formula	case	method	remark	result
bare W(110)	reaction ZrCp(NMe2)3 → C11H22N3Zr* + H* (by C-H scission; ZrCp(NMe2)3 = (cyclopentadienyl)tris(dimethylamido)zirconium) at a full inhibitor layer of (dimethylamino)trimethylsilane (bound by SiMe3(NMe2) → SiC5H14N* + ½ H2; 2.0 per nm²), less one molecule per cell,, 1.48 nm² cell, gas at 10 Pa	transition-state theory on optB88-vdW//r2SCAN+rVV10	not checked against measurements; an unconfirmed saddle; with estimated vibrations	Arrhenius parameter E_a for the rate constant from the adsorbed state at 250 °C 0.45 eV; log10 of the rate constant from the adsorbed state in s⁻¹ at 250 °C 8.7; common logarithm of the rate coefficient for the reverse process (per second) at 250 °C 6.0; log10 of the reaction probability at 250 °C 0.0
a-Si3N4 surface bearing 4.3 NH2 groups and 4.3 NH groups per nm²	reaction N-H* + Ru(tmm)(CO)3 → N-Ru(CO)3(tmm·H)* (Ru(tmm)(CO)3 = tricarbonyl(trimethylenemethane)ruthenium) at a full inhibitor layer of pinacolborane (bound by HBpin + H* → BC6H12O2* + H2; 1.7 per nm²), 10 Pa gas pressure, 1.16 nm² cell	transition-state theory on r2SCAN+rVV10	not checked against measurements; its edge-sharing tetrahedra may be unusually reactive; one patch of a glass that a learned potential made; the slab has a lower form; with estimated vibrations	Arrhenius parameter E_a for the rate constant from the adsorbed state at 250 °C 1.26 eV; log₁₀ of the Arrhenius prefactor for the surface reaction starting from the adsorbed state, in s⁻¹, at 250 °C 13.2; log10 of the rate constant from the adsorbed state in s⁻¹ at 250 °C 1.0; common logarithm of the rate coefficient for the reverse process (per second) at 250 °C 8.2; log10(r_fwd / s⁻¹) per site at 250 °C, reverse reaction neglected -8.0
wurtzite CoO(0001) with 5.7 bridging OH per nm² (a model of cobalt's native oxide)	reaction C3H9OSi* + H2O → C3H10OSi + OH* at a full inhibitor layer of (dimethylamino)trimethylsilane (bound by SiMe3(NMe2) + H* → SiC3H9* + C2H7N; 2.8 per nm²), 1.40 nm² cell, gas at 10 Pa	transition-state theory on rev-vdW-DF2//r2SCAN+rVV10	r2SCAN+rVV10 missed its lab check on layers' densities and losses; a higher saddle may lie on the way; includes a rearrangement of the surface; the saddle may be that of another motion; the top comes before the co-reactant splits; this method nearly closes the oxide's gap	Arrhenius parameter E_a for the rate constant from the adsorbed state at 250 °C 0.77 eV; log10 of the rate constant from the adsorbed state in s⁻¹ at 250 °C 5.4
hydroxylated monoclinic ZrO2(-111), with 4.5 bridging OH per nm²	reaction Mo(cht)(CO)3 → Mo(cht)(CO)2* + CO (Mo(cht)(CO)3 = tricarbonyl(cycloheptatriene)molybdenum), 1.33 nm² cell, gas at 10 Pa	transition-state theory on optB88-vdW//r2SCAN+rVV10	r2SCAN+rVV10 missed its lab check on sticking probabilities; a lower, reacted state exists; includes a rearrangement of the surface; the saddle may be that of another motion; with estimated vibrations	Arrhenius parameter E_a for the rate constant from the adsorbed state at 250 °C 1.84 eV; log10 of the rate constant from the adsorbed state in s⁻¹ at 250 °C -5.1
bare Cu(100)	reaction [C6H6N]* + MoCl5 → Cl* + [C6H6N]MoCl4* at a full inhibitor layer of aniline (bound by aniline → C6H6N* + ½ H2; 3.9 per nm²), 1.01 nm² cell, gas at 10 Pa	transition-state theory on r2SCAN+rVV10	not checked against measurements; from a constrained structure, not a true saddle; the adsorbed precursor is ionized, so this holds only at about one per cell; the top may be a constrained point on the way into the layer; with estimated vibrations	Arrhenius parameter E_a for the rate constant from the adsorbed state at 400 °C 1.22 eV; log₁₀ of the Arrhenius prefactor for the surface reaction starting from the adsorbed state, in s⁻¹, at 400 °C 12.9; log10 of the rate constant from the adsorbed state in s⁻¹ at 400 °C 3.7
bare (0001) face of ruthenium	reaction HfCl4 → HfCl3* + Cl* at a full inhibitor layer of isopropanol (bound by iPrOH → C3H7O* + ½ H2; 3.8 per nm²), 10 Pa gas pressure, 1.57 nm² cell	transition-state theory on rev-vdW-DF2//r2SCAN+rVV10	not checked against measurements; from a constrained structure, not a true saddle; the inhibitors move aside, over an unknown barrier; the top may be a constrained point on the way into the layer; with estimated vibrations	Arrhenius parameter E_a for the rate constant from the adsorbed state at 250 °C 0.38 eV; common logarithm of the rate coefficient for the reverse process (per second) at 250 °C -1.6
amorphous WO3 with 4.1 OH per nm² (a model of tungsten's native oxide), carrying the product of O-H* + Ru(acac)2(CO)2 → O-Ru(acac)(CO)2* + Hacac	reaction Ru(acac)(CO)2* + H2 → RuH(CO)2* + Hacac, 10 Pa gas pressure, 1.46 nm² cell	transition-state theory on ωB97M-V//r2SCAN+rVV10	not checked against measurements; a lower path may exist; one patch of a glass that a learned potential made; the precursor's own reaction is doubtful	Arrhenius parameter E_a for the rate constant from the adsorbed state at 250 °C 1.35 eV; log10 of the rate constant from the adsorbed state in s⁻¹ at 250 °C -2.4; common logarithm of the rate coefficient for the reverse process (per second) at 250 °C 0.6; log10 of the reaction probability at 250 °C -15.8
amorphous MoO3 surface bearing 4.1 OH groups per square nanometer, a model of the native oxide on Mo metal	reaction O-H* + Ru(tmm)(CO)3 → O-Ru(CO)3(tmm·H)* (Ru(tmm)(CO)3 = tricarbonyl(trimethylenemethane)ruthenium) at a full inhibitor layer of ethanol (bound by EtOH + OH* → C2H5O* + H2O; 3.4 per nm²), less one molecule per cell,, 10 Pa gas pressure, 1.46 nm² cell	transition-state theory on optB88-vdW//r2SCAN+rVV10	not checked against measurements; a higher saddle may lie on the way; a structure isn't fully relaxed; from a constrained structure, not a true saddle; one patch of a glass that a learned potential made; with estimated vibrations	Arrhenius parameter E_a for the rate constant from the adsorbed state at 250 °C 0.63 eV; log10 of the rate constant from the adsorbed state in s⁻¹ at 250 °C 7.1; common logarithm of the rate coefficient for the reverse process (per second) at 250 °C 2.1; log10(r_fwd / s⁻¹) per site at 250 °C, reverse reaction neglected 1.4
hydroxylated SiO2(101) in the α-cristobalite phase with 4.9 single (Q³) silanol sites per nm²	reaction O-H* + Ru(PhEt)(Et-chd) → O-Ru(PhEt)(Et-chd·H)* (Ru(PhEt)(Et-chd) = (1-ethyl-1,4-cyclohexadiene)(ethylbenzene)ruthenium), 10 Pa gas pressure, 1.63 nm² cell	transition-state theory on HSE06-D3(BJ)//r2SCAN+rVV10	r2SCAN+rVV10 missed its lab check on sticking probabilities; a lower path may exist	Arrhenius parameter E_a for the rate constant from the adsorbed state at 250 °C 1.13 eV; log10 of the rate constant from the adsorbed state in s⁻¹ at 250 °C 1.6; common logarithm of the rate coefficient for the reverse process (per second) at 250 °C 8.6; log10(r_fwd / s⁻¹) per site at 250 °C, reverse reaction neglected -3.9
Si0.5Ge0.5(100) with Si–Ge dimers each carrying OH on the Si and H on the Ge, the OH alternating sides along the row	reaction O-[C3H9Si]* + HfCl4 → O-HfCl3* + [C3H9Si]Cl at a full inhibitor layer of (dimethylamino)trimethylsilane (bound by SiMe3(NMe2) + H* → SiC3H9* + C2H7N; 3.3 per nm²), 10 Pa gas pressure, 1.22 nm² cell	transition-state theory on optB88-vdW//r2SCAN+rVV10	not checked against measurements; a higher saddle may lie on the way; one random arrangement of the alloy; with estimated vibrations	Arrhenius parameter E_a for the rate constant from the adsorbed state at 250 °C 2.66 eV; log10 of the rate constant from the adsorbed state in s⁻¹ at 250 °C -13.4; common logarithm of the rate coefficient for the reverse process (per second) at 250 °C 8.0; log10 of the reaction probability at 250 °C -26.4
bare tetragonal W2N(001) (β-Mo2N structure type)	reaction Hf(NMe2)4 → C8H23HfN4* + H* (by C-H scission, on the surface's metal atoms; Hf(NMe2)4 = tetrakis(dimethylamido)hafnium), 10 Pa gas pressure, 1.46 nm² cell	transition-state theory on rev-vdW-DF2//r2SCAN+rVV10	this method missed its lab check on sticking probabilities; its electronic state is in doubt; the slab has a lower form	Arrhenius parameter E_a for the rate constant from the adsorbed state at 250 °C 0.37 eV; log10 of the rate constant from the adsorbed state in s⁻¹ at 250 °C 9.7; common logarithm of the rate coefficient for the reverse process (per second) at 250 °C 1.8; log10 of the reaction probability at 250 °C 0.0
bare TiN(100)	reaction Ru(EtCp)(NC4H4) → C11H12NRu* + H* (by C-H scission, on the surface's metal atoms; Ru(EtCp)(NC4H4) = (ethylcyclopentadienyl)(pyrrolyl)ruthenium) at a full inhibitor layer of acetylacetone (enol) (bound by Hacac → C5H7O2* + ½ H2; 3.4 per nm²), 1.78 nm² cell, gas at 10 Pa	transition-state theory on rev-vdW-DF2//r2SCAN+rVV10	not checked against measurements; from a constrained structure, not a true saddle; its electronic state is in doubt; with estimated vibrations	Arrhenius parameter E_a for the rate constant from the adsorbed state at 250 °C 4.86 eV; log10 of the rate constant from the adsorbed state in s⁻¹ at 250 °C -33.7